{"formula": "NaMg2AlS4", "sg": "I-42m", "case": "In substituting for Al, 1 in 8", "xc": "HSE06 hybrid DFT", "lattice parameter a [angstrom]": 5.963, "c lattice constant [angstrom]": 10.34, "mean distance between the dopant and its 4 nearest neighbours [angstrom]": 2.448, "relative change in volume per atom [%]": 0.990}